DFT results

* RhZr3 (I-42m, No. 121), NM calculation: DFT (r2SCAN) K0 121 GPa
* tetragonal cesium hydrogen fluoride: the Bethe-Salpeter equation for an X-ray absorption spectrum (on r2SCAN's bands) F K-edge XANES first-peak cross section (BSE) 1.41 Mb
* HgMgTe2 (R3m, No. 160): HSE06, with r2SCAN's spin-orbit correction calculated photodiode band gap 0.75 eV
* Gd3InO6 (Ia-3): r2SCAN+rVV10 K0 147 GPa
* rock-salt magnesium monosulfide (Fm-3m, No. 225): r2SCAN+rVV10 κL along the highest-κ direction at room temperature (r2SCAN, BTE) 19.05 W/m·K
* Ni3Y2 (Cmce, No. 64): DFT (r2SCAN) modulus of rigidity (G) 27 GPa, E-modulus 76 GPa
* Sm3Mg4Ge4 (Immm), no spin: DFT (r2SCAN) ρ_calc 5.66 g/cm^3, N(EF) 0.447 per eV per atom
* In4Sb3As (I-42m, No. 121), temperature: 300: hybrid DFT (HSE06) BTE-predicted c-direction phonon thermal conductivity κph at room temperature in HSE06 12.16 W/m·K
* ZnBaOSe (P63mc, No. 186): DFT (r2SCAN) K0 56 GPa
* Au5Ca4Ge3 (Cm, No. 8): DFT (r2SCAN) ρ_calc 8.83 g/cm^3, energy above the convex hull of competing phases 2 meV/atom, cohesive energy (E_coh) 3.87 eV/atom, N(EF) 0.35 per eV per atom
* Cd4B6O13 (I-43m, No. 217): r2SCAN+rVV10 average volume per atom 10.3 Å3/atom
* (010) Rh3Sc2Ge5 surface (C2/c, No. 15): DFT-PBEsol surface energy σ 1.24 J/m^2